## AsGa, substitutional osmium impurity at the gallium site, net spin 0 μB at charge +1 and 1 μB at charge 0
r²SCAN results
remark: such energies were too low in their lab check
photon energy of vertical emission on electron capture at charge +1, if radiative: 0.22 eV
E_opt (vertical), electron photoionization to the conduction band from charge 0: 0.49 eV
classical (Franck-Condon) emission energy for radiative hole capture at charge 0: 0.47 eV
vertical hole photoionization energy of the defect in charge state +1: 0.74 eV

## bare molybdenum (110) substrate, band of the wag of CH2 bonded to two Mo and N (mixed with the rock of CH3 bonded to N; one mode per cell) at the reacting site after the step NMe2* → MeN=CH2* + H* (earlier: NMe2 is adsorbed alone), 1.1 nm² cell
r2SCAN+rVV10 results
remark: not checked against measurements; the product may have lower forms
infrared band strength per cell for out-of-plane polarisation: 0.0 km/mol

## short-circuited Pd/PbZr0.5Ti0.5O3/Pd heterostructure (tetragonal P4mm film, all layers (001)-oriented), 16 cation planes thick, ending in (Zr,Ti)O2 below and PbO above, ordered alloy, fcc Pd strained to fit the film, single domain, polarized away from the top interface, planes counted from the interface that the polarization points away from
r2SCAN+rVV10 results
remark: not checked against measurements; an interface reacted
cation ⟨q_Bader⟩ in cation layer 13: 1.40 e
cation ⟨q_Bader⟩ in cation layer 14: 2.46 e
cation ⟨q_Bader⟩ in cation layer 15: 1.40 e
cation ⟨q_Bader⟩ in cation layer 16: 2.27 e

## formation of [Cu(C10H8N2)(H2O)4]²⁺ from [Cu(H2O)6]²⁺ and C10H8N2 with release of 2 H2O in aqueous solution, ligand, in any protonation state: 2,2′-bipyridine
r2SCAN-D4/SMD//B3LYP-D4 with 12 explicit outer waters results
remark: the same calculation in ωB97M-V/SMD missed its lab check; the method's mean absolute error on like measurements is 2.9 log units
log10 of the stability constant at 25 °C: 14.2

## heavily doped InGaZnO4 (R3m) in which 3.1×10²¹ bromine atoms per cm³ replace 6.25% of the oxygen atoms, crystal with Ga and Zn in separate layers, periodic array of neutral dopants, site beside 1 Ga and 3 Zn, at the undoped r2SCAN lattice, site symmetry 3m, no spin-orbit coupling
HSE06 on r2SCAN geometries results
remark: this method missed its lab check; the structure may be peculiar to so small a cell
theoretical doped-minus-undoped band gap difference using the host-like band edges: -0.127 eV

## SiH2I2* → SiHI2* + H* on Mo3Si(110), Si-terminated, 3.0 CO nm⁻² precoverage, 1.35 nm² cell
harmonic transition-state theory on optB88-vdW//rev-vdW-DF2 results
remark: the same calculation in rev-vdW-DF2 missed its lab check on clean surfaces' barriers; it may split as it lands
log10 k_f(200 °C) in s⁻¹: 12.3
log10 k_f(300 °C) in s⁻¹: 12.5
log10 k_f(400 °C) in s⁻¹: 12.6

## amorphous oxide of In and Zn in the atomic ratio 1:1, O atom (bonded to 3 In and 1 Zn; 2.58 Å from the defect) at an O vacancy (charge +2; the missing O was bonded to 2 In and 2 Zn; nearest metals Zn at 2.1 Å, In at 2.3 Å, Zn at 2.5 Å, In at 3.0 Å and In at 3.6 Å)
LAK on r2SCAN geometries results
remark: such values missed their lab check; a learned potential made the glass; includes a lasting rearrangement of the glass
oxygen-17 quadrupolar coupling C_Q: 1.32 MHz

## amorphous oxide of Ga and Zn in the atomic ratio 5:1, Ga atom (bonded to 4 O at 1.82 to 1.87 Å) (the higher in coupling of 2 such), defect-free, quenched sample 7
HSE06 on r2SCAN geometries results
remark: such values missed their lab check; a learned potential made the glass
⁷¹Ga quadrupole coupling constant (C_Q): 19.3 MHz

## subsurface interstitial H under the ferromagnetic Co(0001) surface, 2.1 H atoms/nm², most stable site 2.15 to 4.3 Å deep
BEEF-vdW on rescaled rev-vdW-DF2 geometries results
absorption energy of H relative to ½ H2(g) (negative = exothermic): 0.33 eV

## GaP, interstitial phosphorus, charge -1, C2 symmetry, local vibrational mode: the highest of 4 found about its light atoms, mainly a stretch of P-P
r²SCAN results
harmonic vibrational frequency: 542 cm-1
harmonic wavenumber for a supercell of 64 lattice sites with single-k-point sampling: 527 cm-1

## an extra Pd atom in amorphous Ru70Ta30, relaxed from the largest voids, mean over sites
r²SCAN results
remark: not checked against measurements; a learned potential made the glass; some hops end in hardly any well
E_sol at the saddle point of the easiest hop, referenced to bulk Pd: 2.08 eV

## reaction Al(N(CH3)2)3* → Al(N(CH3)2)2* + N(CH3)2* on Al/Sc-terminated Al3Sc(111) precovered with 15.3 Al per nm², 2.03 nm² cell
rev-vdW-DF2 results
remark: this method missed its lab check on clean surfaces' barriers; the surface itself rearranges; the layer rearranges into a higher form than its reference, and a lower one may exist
transition-state energy relative to the adsorbed reactant: 0.84 eV
transition-state energy referenced to the vapour-phase reactant: -1.77 eV
coverage-induced shift of the transition-state energy from its clean-surface value, both relative to the gas phase: -0.23 eV